DFT results

formula	symmetry	system	method	remark	result
Rh(CH$_3$)(CO)$_2$ adsorbed on the Al/Rh termination of RhAl(110)	-	-	r²SCAN+rVV10//rev-vdW-DF2	the same calculation in rev-vdW-DF2 missed its lab check	formation energy w.r.t. Rh(s) + CH$_4$(g) + H$_2$O(g) + H$_2$(g) 3.56 eV
unmodified TiN (100) surface	-	ordered monolayer of the thiol C2H6S (R-SH → RS* + ½ H2, R = ethyl), packing density 3.74 molecules/nm², 1 per supercell	optB88-vdW on rev-vdW-DF2 geometries	this kind of calculation missed its lab check; such changes were mostly too negative; noisy by about 0.05 eV	ΔWF upon coating 0.88 eV
gas-phase dissociation Ta(NtBu)F3 → TaF3 + NtBu	-	-	PBE0-D3(BJ)//ωB97X-D3(BJ)	not checked against measurements	bond dissociation energy at 0 K 5.87 eV
the gas-phase ligand exchange InF3 + BH3 → InHF2 + BH2F	-	-	ωB97M-V//ωB97X-D3(BJ)	not checked against measurements	H(products) − H(reactants) at 298 K -136.0 kJ/mol; reaction Gibbs energy Δ$_r$G at 100 °C and 1 bar -142.5 kJ/mol; reaction Gibbs energy Δ$_r$G at 200 °C and 1 bar -144.4 kJ/mol; reaction Gibbs energy Δ$_r$G at 300 °C and 1 bar -146.2 kJ/mol; reaction Gibbs energy Δ$_r$G at 400 °C and 1 bar -148.1 kJ/mol
Si$_{0.5}$Ge$_{0.5}$(100)-(2×1), with one H on each dimer atom, after adsorbing 3.3 HF per nm²	-	1.23 nm² surface cell	HSE06//r²SCAN+rVV10	a rebuilt layer, which a real surface needn't reach; one random arrangement of the alloy; r2SCAN+rVV10 missed its lab check on level shifts	ΔV$_{vac}$ relative to the unmodified surface, referenced to the bulk-like potential in the slab interior 0.43 eV
gas-phase reaction AsMe2(NCO) → AsMe2 + NCO	-	-	a collision-limit estimate on r²SCAN-D4//PBE0-D3(BJ)	not checked against measurements	upper limit of log10 k∞ (k∞ in s⁻¹) at 200 °C -17.7; upper limit of log10 k∞ (k∞ in s⁻¹) at 300 °C -11.4; upper limit of log10 k∞ (k∞ in s⁻¹) at 400 °C -7.0
(101)-oriented α-cristobalite SiO$_2$ with a single-silanol surface concentration of 4.9 × 10¹⁴ cm⁻²	-	C atom (in C8H21HfN2O; bonded to 2 H, N and C; one of 4 alike) of the adsorbed product of the step O-Hf(NEt2)3* + H2O → O-Hf(NEt2)2(OH)* + HNEt2 (earlier: Hf(NEt2)4 binds at O-H and loses NEt2 as HNEt2), coverage 0.61 × 10¹⁴ cm⁻²	PBEsol ΔSCF on r²SCAN+rVV10 geometries	not checked against measurements; the product may have lower forms	core-level C 1s binding-energy shift (relative to C bonded to 2 H, N and C in gaseous Hf(NEt2)4) -0.07 eV
surface reaction CCC(CH$_3$)CO_ads → CCC(CH$_2$)CO_ads + H_ads on single-crystal Ru(10-15)	-	-	rev-vdW-DF2	-	transition-state C–H bond length for the bond being broken 1.49 Å; absolute value of the transition-state imaginary frequency, frozen slab 854 1/cm; net Bader charge of the adsorbate at the transition state -1.38 e; ZPVE correction to the forward barrier height -0.17 eV
gaseous [CuI]2	-	-	PBE0-D3(BJ)	-	d(Cu-I), centre to ligand 2.507 Å; IAO atomic charge at the Cu center 0.49 e; QTAIM charge on the central Cu 0.39 e; d(M···M), M = central atom 2.388 Å
amorphous indium gallium zinc oxide with an atomic ratio of In:Ga:Zn = 5:1:6	-	H atom (of a hydroxyl; nearest O at 0.973 and 2.14 Å; its O has In at 2.15 Å (which has 5 O), In at 2.20 Å (6 O), Zn at 2.27 Å (5 O)) at interstitial H (charge +1; as a hydroxyl; nearest metals Zn at 2.3 Å, In at 2.4 Å, In at 2.5 Å, Zn at 2.6 Å and In at 3.0 Å)	LAK on r²SCAN geometries	such values missed their lab check, which had only other elements; a learned potential made the glass	C_Q (e²qQ/h) of ²H 0.271 MHz; electric-field-gradient (EFG) asymmetry η 0.02
missing oxygen atom in amorphous In-Zn oxide with an In-to-Zn atomic ratio of 1:5	-	realization no. 6 of the 150-atom cell, electron chemical potential at the CBM, atomic reference ½O$_2$	HSE06 (relaxed in HSE06)	a learned potential made the glass; not checked against measurements	sum of the lowest formation energy and the long-range migration barrier, charge +2 3.11 eV
gas-phase reaction SiMe4 → SiMe3 + Me	-	-	a collision-limit estimate on ωB97M-V//PBE0-D3(BJ)	not checked against measurements	upper limit of log10 k∞ (k∞ in s⁻¹) at 200 °C -24.5; upper limit of log10 k∞ (k∞ in s⁻¹) at 300 °C -16.9; upper limit of log10 k∞ (k∞ in s⁻¹) at 400 °C -11.6
gas-phase ion-pair formation e⁻ + GaMe3(SMe2) → GaMe2(SMe2)⁺ + CH3⁻ + e⁻	-	-	PBE0-D3(BJ)//ωB97X-D3(BJ)	not checked against measurements	0 K thermochemical threshold energy 8.13 eV
perovskite LaLuO3	-	(001) film at -3% biaxial strain, space group P21/m, pseudocubic axes a ≤ b, single domain at 0 K and fixed strain	r²SCAN+rVV10 with PBEsol's Born charges and ε∞	not checked against measurements	average static permittivity ⟨ε$_s$⟩ 29.1; static out-of-plane permittivity 34.9; static relative permittivity along the a axis 21.4; b-axis static k value 31.2; static k value in the c direction 34.9
a-Al$_2$O$_3$ with 7.2 F/nm²	-	ligand transfer F* + SiHCl(CH3)2 → H* + SiFCl(CH3)2, which hands H to a top Al atom (originally bonded to 2 O and 2 F), 1.11 nm² surface cell	r²SCAN+rVV10	one patch of a glass that a learned potential made; the surface is metastable, as it has a lower form	net Bader charge on the reacting Al atom at the saddle point 2.59 e; net Bader charge on the reacting F atom at the saddle point -0.89 e; net Bader charge on the reacting Si atom at the saddle point 2.95 e; net Bader charge on the reacting H atom at the saddle point -0.77 e
transition state for conversion of TiBr$_4$ and H$_2$O$_2$ into Ti(OOH)Br$_3$ and HBr by homogeneous vapor-phase protonolysis	-	via the spin-singlet route	ωB97X-D3(BJ)	-	interatomic distance R(H-Br) of the incipient bond 1.66 Å; Mayer bond order of the forming H-Br bond 0.57
extra H2O (molecular or dissociated to form two hydroxyls) in amorphous Ga$_2$O$_3$	-	at a site beside a void where it rests at charge 0 as two hydroxyls, with O bonded to Ga at 1.89 Å, Ga at 1.92 Å, and O bonded to Ga at 1.93 Å, Ga at 2.14 Å, Fermi level at the conduction band minimum, against water vapour	r2SCAN meta-GGA	a learned potential made the glass; not checked against measurements, and a related check on crystals missed; without dispersion; one site in one model	defect formation energy E^f[X^q] for q = 0 -1.72 eV
gas-phase dissociative ionization e⁻ + n-C4F9 → C2F5 + C2F4⁺ + 2 e⁻	-	parent molecule: nonafluorobutyl radical	ωB97M-V//ωB97X-D3(BJ)	not checked against measurements	0 K thermochemical threshold energy 11.34 eV
gas-phase dissociative electron attachment e⁻ + Hf(NMe2)(OH) → Hf(NMe2) + OH⁻	-	-	B2GP-PLYP-D3(BJ)//ωB97X-D3(BJ)	not checked against measurements	0 K thermochemical threshold energy 3.95 eV
TaCl5 adsorbed on bare MgO(100)	-	coverage 0.71 per nm², intact	r²SCAN+rVV10	not checked against measurements; a bond of the surface opens	adsorption energy E$_{ads}$ (negative = exothermic) -2.82 eV
ZrSi (zirconium silicide)	No. 63	single Si self-diffusion hop by the vacancy mechanism, jump vector (-1, 0, 0) in fractional coordinates, jump length 3.77 Å	r2SCAN meta-GGA	not checked against measurements	migration energy E$_m$ 3.83 eV
Σ21 [-111] symmetric tilt grain boundary with a (541) boundary plane in fcc iridium	-	-	RPBE	the same calculation in r2SCAN missed its lab check	specific grain boundary energy 1.722 J/m²
zinc-blende AlSb	-	P replacing Sb	r²SCAN+rVV10 with HSE06 band edges	-	only stable charge state 0.00 e
clean Cu(111)	-	reaction Hf(NMe2)4 → C8H23HfN4* + H* (by C-H scission; Hf(NMe2)4 = tetrakis(dimethylamido)hafnium) at a full inhibitor layer of butyl(dimethylamino)dimethylsilane (bound by SiMe2(nBu)(NMe2) → SiC8H20N* + ½ H2; 1.3 per nm²), in-plane cell area 1.48 nm², pressure of the gas 10 Pa	transition-state theory on optB88-vdW//r²SCAN+rVV10	not checked against measurements; assumes that the H is carried off; with estimated vibrations	lg(r$_{net}$ / s⁻¹) per site, competing pathways excluded, T = 150 °C -10.0; lg(r$_{net}$ / s⁻¹) per site, competing pathways excluded, T = 250 °C -9.1; lg(r$_{net}$ / s⁻¹) per site, competing pathways excluded, T = 350 °C -8.5